Simulation summary

Cd2ZnSeTe2 in I-4m2; PBEsol; formation energy: -0.44 eV/atom
PtAg5 in P-6m2; EAM (force field); bulk modulus: 122 GPa